Calculated properties

PBEsol on r2SCAN+rVV10 geometries run on a shorted capacitor of wurtzite Al0.67Sc0.33N (0001) between Al-ended IrAl(001) electrodes, 8 cation planes thick, ordered alloy with zigzag chains of the rarer cation, CsCl-type IrAl strained to fit the film, abrupt single-domain model (remark: not checked against measurements; the electrode is strained by up to 5.7%; a band edge may be pinned at the Fermi level) finished: Ez in the film (+z along the out-of-plane polarization) = 6.4 MV/cm
PBEsol on r2SCAN+rVV10 geometries run on short-circuited MoSi2/o-Hf0.5Zr0.5O2/MoSi2 heterostructure (polar Pca2_1 phase, Si-terminated electrodes, all layers (001)-oriented), 8 cation planes thick, ordered alloy, tetragonal MoSi2 strained to fit the film, abrupt single-domain model, polarization counted from cubic fluorite (remark: not checked against measurements) finished: Ez in the film (+z along the out-of-plane polarization) = 3.6 MV/cm
self-consistent HSE06 on r2SCAN+rVV10 geometries run on a shorted capacitor of polar (Pca21) HfO2 (001) between Ir(111) electrodes, 8 cation planes thick, fcc Ir strained to fit the film, abrupt single-domain model, polarization counted from cubic fluorite (remark: not checked against measurements; the electrode is strained by up to 6.4%; a hybrid is unreliable in the metal) finished: Ez in the film (+z along the out-of-plane polarization) = -0.1 MV/cm
LDA on r2SCAN+rVV10 geometries run on shorted FeCAP made of (001)-oriented Pca21 Hf0.5Zr0.5O2 and W(110) electrodes, 8 cation planes thick, ordered alloy, bcc W strained to fit the film, abrupt single-domain model, polarization counted from cubic fluorite, with Ta in place of all the outermost cations and 1/2 O added for each outermost cation at its top interface, polarized away from the top interface (remark: not checked against measurements) finished: Ez in the film (+z along the out-of-plane polarization) = -0.1 MV/cm
LDA on r2SCAN+rVV10 geometries run on shorted FeCAP made of (001)-oriented Pca21 Hf0.5Zr0.5O2 and Mo(110) electrodes, 8 cation planes thick, ordered alloy, bcc Mo strained to fit the film, abrupt single-domain model, polarization counted from cubic fluorite, with 1/2 O removed and 1/2 N added for each outermost cation at its top interface, polarized toward the top interface (remark: not checked against measurements) finished: Ez in the film (+z along the out-of-plane polarization) = -1.4 MV/cm
PBEsol on r2SCAN+rVV10 geometries run on short-circuited Pt(001)/PbTiO3(001)/Pt(001) capacitor with a tetragonal P4mm film, 13 cation planes thick, ending in TiO2, fcc Pt strained to fit the film, abrupt single-domain model (remark: not checked against measurements; a band edge is near the Fermi level in r2SCAN+rVV10, so carriers may spill into the film) finished: Ez in the film (+z along the out-of-plane polarization) = -2.1 MV/cm
TASK on r2SCAN+rVV10 geometries run on shorted FeCAP made of (111)-oriented Pca21 Hf0.5Zr0.5O2 and Ru(0001) electrodes, 6 cation planes thick, ordered alloy, hcp Ru strained to fit the film, abrupt single-domain model, polarization counted from cubic fluorite, with 1 O removed for each outermost cation at its top interface, polarized toward the top interface (remark: not checked against measurements) finished: Ez in the film (+z along the out-of-plane polarization) = -2.8 MV/cm
r2SCAN+rVV10 run on tetragonal (P4mm) BaTiO3(001) sandwiched between SrO-terminated SrRuO3(001) electrodes under short-circuit conditions, ferroelectric thickness 21 cation layers, TiO2 terminal planes, cubic perovskite SrRuO3 contacts strained to match the film, ideally abrupt interfaces, one domain (remark: not checked against measurements) finished: Ez in the film (+z along the out-of-plane polarization) = -2.1 MV/cm
r2SCAN+rVV10 run on Ir(110)/wz-Al0.67Sc0.33N(0001)/Ir(110) heterostructure under short-circuit conditions, 8-cation-layer monodomain film, zigzag-chain ordering of the minority cation, abrupt interfaces, face-centered cubic iridium strained to match (remark: not checked against measurements) finished: Ez in the film (+z along the out-of-plane polarization) = -3.8 MV/cm
TASK on r2SCAN+rVV10 geometries run on Rh(001)/Pca2_1-Hf0.5Zr0.5O2(001)/Rh(001) junction in short circuit, monodomain ordered-alloy ferroelectric 8 cation layers thick, fcc Rh constrained to its in-plane lattice, abrupt interfaces, polarization with respect to Fm-3m fluorite (remark: not checked against measurements; the electrode is strained by up to 6.2%; an electrode reconstructed) finished: Ez in the film (+z along the out-of-plane polarization) = 2.5 MV/cm
TASK on r2SCAN+rVV10 geometries run on a shorted capacitor of tetragonal (P4mm) KNbO3 (001) between MoO2-ended SrMoO3(001) electrodes, 17 cation planes thick, ending in KO, cubic perovskite SrMoO3 strained to fit the film, abrupt single-domain model (remark: not checked against measurements; sensitive to the k-mesh; carriers spilled into the film in r2SCAN+rVV10, so barriers and fields reflect a pinned band edge, not the interface) finished: Ez in the film (+z along the out-of-plane polarization) = -1.7 MV/cm
RPBE on r2SCAN+rVV10 geometries run on ferroelectric o-phase (Pca21) Hf0.5Zr0.5O2 (001) layer between two grounded Ti-terminated TiN (111) contacts, 8 cation planes thick, ordered alloy, rock-salt TiN strained to fit the film, abrupt single-domain model, polarization counted from cubic fluorite, with 1/2 O removed for each outermost cation at its top interface, polarized toward the top interface (remark: not checked against measurements; the film became distorted at an interface) finished: Ez in the film (+z along the out-of-plane polarization) = -1.1 MV/cm
RPBE on r2SCAN+rVV10 geometries run on a shorted capacitor of polar (Pca21) ZrO2 (001) between Cu(111) electrodes, 8 cation planes thick, fcc Cu strained to fit the film, abrupt single-domain model, polarization counted from cubic fluorite (remark: not checked against measurements) finished: Ez in the film (+z along the out-of-plane polarization) = 1.7 MV/cm
TASK on r2SCAN+rVV10 geometries run on short-circuited Ru(0001)/ZrO2(001)/Ru(0001) capacitor with a monoclinic (P21/c) film, 8 cation planes thick, clamped to the polar phase's lattice, twofold axis a along the polar phase's long axis, hcp Ru strained to fit the film, abrupt single-domain model (remark: not checked against measurements; the electrode is strained by up to 5.5%) finished: through-thickness electric field in the film (absolute value) = 0.0 MV/cm
LDA on r2SCAN+rVV10 geometries run on Cu(111)/wz-AlN(0001)/Cu(111) heterostructure under short-circuit conditions, 8-cation-plane slab, fcc Cu epitaxially strained to the slab, atomically abrupt contacts, no domain walls (remark: not checked against measurements) finished: Ez in the film (+z along the out-of-plane polarization) = -2.4 MV/cm
r2SCAN+rVV10 run on Pt(111)/wz-Al0.67Sc0.33N(0001)/Pt(111) heterostructure under short-circuit conditions, 8 cation planes thick, ordered alloy with zigzag chains of the rarer cation, fcc Pt strained to fit the film, single domain, with 1 N added for each outermost cation at its top interface, polarized away from the top interface (remark: not checked against measurements; an interface reacted) finished: Ez in the film (+z along the out-of-plane polarization) = -0.7 MV/cm